r²SCAN run on orthorhombic TaW2MnB4 (Pmm2) finished: d ln M/d ln V = 1.73, bulk modulus −V(∂P/∂V) = 298 GPa
r²SCAN run on tetragonal V4Cr3Al (P4/mmm) finished: d ln M/d ln V = 6.19, bulk modulus −V(∂P/∂V) = 126 GPa
r²SCAN run on hexagonal Ba3Rh2ZrO9 (P63/mmc) finished: d ln M/d ln V = 0.09, bulk modulus −V(∂P/∂V) = 141 GPa
r²SCAN run on monoclinic Mn3Pt7 (C2/m) finished: d ln M/d ln V = 0.43, bulk modulus −V(∂P/∂V) = 210 GPa
r²SCAN run on Y4NiSe2S (P2/m) finished: d ln M/d ln V = 2.69, bulk modulus −V(∂P/∂V) = 75.1 GPa
r²SCAN run on Fe2Pt9Zn (P4/mmm) finished: d ln M/d ln V = 0.32, bulk modulus −V(∂P/∂V) = 245 GPa
r²SCAN run on Co2MnSi (P4/mmm) finished: d ln M/d ln V = 0.31, bulk modulus −V(∂P/∂V) = 231 GPa
r²SCAN run on Heusler Cu2MnIn finished: d ln M/d ln V = 0.37, bulk modulus −V(∂P/∂V) = 112 GPa
r²SCAN run on tetragonal CoIn5 (I4/mcm) finished: d ln M/d ln V = 4.61, bulk modulus −V(∂P/∂V) = 52.4 GPa
r²SCAN run on orthorhombic Nb4VW3 (Pmmm) finished: d ln M/d ln V = 4.12, bulk modulus −V(∂P/∂V) = 207 GPa
r²SCAN run on tetragonal Sc2Co6B (I4/mmm) finished: d ln M/d ln V = 2.01, bulk modulus −V(∂P/∂V) = 154 GPa
r²SCAN run on orthorhombic Zr4Co3Ir (Pmmm) finished: d ln M/d ln V = 1.42, bulk modulus −V(∂P/∂V) = 151 GPa